Task: estimate the r2SCAN+rVV10 result for α-SnO.
Answer: lowest optical phonon at the zone centre (negative if imaginary) 117.4 cm⁻¹

Q: What does PET-OMat-S (machine-learned potential) give for Mo$_2$VN$_3$ (Pmn2$_1$)?
A: The lowest optical phonon at the zone centre (negative if imaginary) is 144.7 cm⁻¹.